Crystal & Symmetry & System & Theory & Remark & Result \\
\hline
tetragonal BaSr$_2$CaMg$_4$Co$_4$Sn$_8$ & I4/mmm, no. 139 & - & r²SCAN & - & density of states within about 0.4 eV of the Fermi energy 0.563 states/eV per atom \\
orthorhombic Lu$_6$Zn$_4$CdSi & Cmmm, no. 65 & - & vdW-DF-cx & - & density of states within about 0.4 eV of the Fermi energy 0.651 states/eV per atom \\
C4Cl6 & C2/m & - & r²SCAN & - & effective mass of electrons 1.75 m0 \\
C6H8N2O2 & P21/c & at 6 GPa & PET-OMat-S+D3(BJ) (machine-learned potential) & without LO-TO splitting & ω$_{max}$(Γ) 3150 cm-1 \\
tetragonal Na$_2$Sc$_2$As$_2$O & I4/mmm, no. 139 & uniaxial strain ∥ [001]: +3.6%, transverse dimensions constant & optB88-vdW & - & density of states within about 0.2 eV of the Fermi energy 0.099 states/eV per atom \\
monoclinic Ti$_3$Nb$_2$Mo$_2$ & C2/m, no. 12 & - & MACE-MPA-0 (machine-learned potential) & - & average volume per atom 17 A^3/atom \\
Cd2Sn2HgTe5 & P-1 & P-1 order with 44% unlike pairs & PET-OMAD-S (machine-learned potential) & - & E$_{form}$ -0.2 eV per atom \\
Si2S3Se & P1 & P1 order & r²SCAN+D4 & doubtful: it includes the strain energy of another functional's geometry & ΔE vs. Cm order -0.036 meV/atom \\
tetragonal Ti$_4$NbCo$_5$ & P4/mmm, no. 123 & -1.6% biaxial strain parallel to (100) & PBEsol+DMFT & - & largest local d moment surviving at long times in the paramagnet 0.406 Bohr magnetons; largest unscreened (instantaneous) d-shell local moment 1.752 Bohr magnetons; quasiparticle mass enhancement 1.484 \\
Mn6FeGaO2 & Fm-3m & - & r²SCAN & - & E$_{form}$ -0.6 eV per atom \\
monoclinic BaSr$_3$Au$_4$Pb$_4$ & C2/m, no. 12 & - & vdW-DF2 & - & E$_{form}$ -0.7 eV per atom \\
orthorhombic Ag$_2$SnSe$_2$Te & Cmc2$_1$, no. 36 & - & LDA & - & theoretical VBM–CBM gap 0.0 eV \\
SnMgSSe & - & 2D sheet, in-plane ε$_{xx}$ = ε$_{yy}$ = +2.25% & GGA-PBEsol & doubtful & electron affinity (EA) 4.5 eV \\
tetragonal AgCd$_5$ & I4/mcm, no. 140 & - & GGA-PBEsol & - & density of states within about 0.4 eV of the Fermi energy 0.308 states/eV per atom \\
monoclinic MgSnSb$_2$O$_8$ & C2/m, no. 12 & - & r²SCAN-L & - & effective mass of electrons 0.31 m0 \\
monoclinic CBr$_2$OS & P2$_1$/c, no. 14 & same cell size and shape as CCl$_2$OS & SevenNet-l3i5+D3(BJ) (machine-learned potential) & doubtful: it relaxed to a cell whose proportions differ from the given one's by over 8% & arithmetic mean of the Voigt and Reuss shear moduli 5.64 GPa; Young's modulus E in the Hill approximation 14.55 GPa; ν (Hill average) 0.289 \\
tetragonal Al$_4$GaAs$_5$ & I-4, no. 82 & - & r²SCAN & - & E$_{form}$ -0.6 eV per atom \\
monoclinic MgHg$_2$S$_3$ & Cm, no. 8 & ordered, space group Cm & LDA & doubtful: it includes the strain energy of another functional's geometry & ΔE vs. Cc order 1.273 meV/atom \\
rhombohedral NaScSSe & R3m, no. 160 & - & SevenNet-0 (machine-learned potential) & - & arithmetic mean of the Voigt and Reuss shear moduli 23.44 GPa; Young's modulus E in the Hill approximation 60.22 GPa; elastic stiffness constant C$_{11}$ 89.68 GPa; elastic stiffness constant C$_{12}$ 32.12 GPa; elastic stiffness constant C$_{13}$ 27.24 GPa; elastic stiffness constant C$_{33}$ 70.85 GPa \\
tetragonal MgSnS$_2$ & P4/nmm, no. 129 & - & SOGGA & - & theoretical direct gap E$_g$,dir 0.998 eV \\
tetragonal Pd$_7$AlGe$_2$ & I4/mmm, no. 139 & - & GGA-PBEsol & - & average volume per atom 15 A^3/atom \\
tetragonal BaPtSi$_3$ & I4mm, no. 107 & -4.5% biaxial strain parallel to (001) & r²SCAN & - & min. optical phonon freq. at Γ (imag. as negative) 123.5 cm-1 \\
trigonal Mg$_3$Zn$_3$Se$_5$Te & P3m1, no. 156 & - & GGA-PBEsol & without LO-TO splitting & ω$_{max}$(Γ) 323 cm-1 \\
CaNbVO6 & P1 & - & HSE & - & theoretical VBM–CBM gap 4.0 eV \\
ε-FeSi & - & -3% biaxial strain parallel to (110) & N12 & - & strong-absorption onset (α = 10 μm⁻¹) 0.284 eV; reflectance (589 nm) 47.54 %; index of refraction at 589 nm 3.932; extinction coefficient κ (λ = 589 nm) 2.378; index of refraction at 193 nm 2.936; extinction coefficient κ (λ = 193 nm) 2.456 \\
tetragonal Ca$_2$Co$_6$As$_5$ & I4/mmm, no. 139 & - & GGA-PBE & - & average volume per atom 16 A^3/atom \\
hexagonal Ca$_2$AgHgAs$_2$ & P-6m2, no. 187 & same cell size and shape as Ca$_2$AgAuAs$_2$ & AM05 & - & theoretical VBM–CBM gap 0.0 eV \\
orthorhombic VCoSi & Pnma, no. 62 & +5.4% shear deformation between [100] and [010] & GGA-PBEsol & - & density of states within about 0.4 eV of the Fermi energy 0.756 states/eV per atom; energy difference ΔE with respect to the unstrained lattice 17.40 meV/atom; σ$_{shear}$ 8.782 GPa \\
orthorhombic La$_4$GeZrO$_{10}$ & Amm2, no. 38 & - & GGA-PBEsol & - & E$_{form}$ -3.1 eV per atom \\
rhombohedral TaSeS & R-3m, no. 166 & - & rev-vdW-DF2 & - & a-axis length 3.401 Å; lattice constant c 74.38 Å; volumetric mass density 7.807 g/cm^3; mean nearest-neighbour distance 2.540 Å \\
trigonal Sn$_2$Ta$_2$SSe$_7$ & P3m1, no. 156 & under biaxial strain of +1.6% in the (0001) plane, other dimensions fixed & MS0 & - & density of states within about 0.4 eV of the Fermi energy 0.345 states/eV per atom \\
triclinic ZnCdMnNbO$_6$ & P1, no. 1 & AFM stacking of FM (001) layers & r²SCAN & - & volumetric mass density 6.195 g/cm^3; mean nearest-neighbour distance 1.948 Å \\